First-principles data

compound & system & method & remark & ΔE vs. polar Pca21 film [meV per formula unit] \\
\hline
P42/nmc tetragonal Hf$_{0.5}$Zr$_{0.5}$O$_{2}$ containing 12.5% titanium on the metal sites & clamped to the polar phase's (111) plane at -2% biaxial strain, in its own lowest orientation, one quasi-random Hf14Zr14Ti4O64 cell & HSE06 on r2SCAN+rVV10 geometries & the same calculation in r2SCAN+rVV10 missed its lab check; the tetragonal cell is distorted, and is tetragonal only on average & -14.9 \\
P21/c ZrO$_{2}$ with N substituting on 3.12% of anion sites, charge-balanced by O vacancies at 1.56% site concentration & clamped to the polar phase's (001) plane at -2% biaxial strain, in its own lowest orientation, Zr32O61N2 cell & PBEsol & not checked against measurements & -43.2 \\
(Y,Ta)-codoped Hf$_{0.5}$Zr$_{0.5}$O$_{2}$ in the non-polar Pbcn phase, with Y on 6.25% and Ta on 6.25% of cation sites & clamped to the polar phase's (001) plane at -2% biaxial strain, in its own lowest orientation, one quasi-random Hf14Zr14Y2Ta2O64 cell & PBEsol & not checked against measurements & 44.3 \\
Y-doped, O-deficient tetragonal HfO$_{2}$ (P42/nmc) with Y on 6.25% of cation sites and compensating vacancies on 1.56% of O sites & clamped to the polar phase's (001) plane at -1% biaxial strain, in its own lowest orientation, one quasi-random Hf30Y2O63 cell & LDA & the same calculation in r2SCAN+rVV10 missed its lab check & 28.9 \\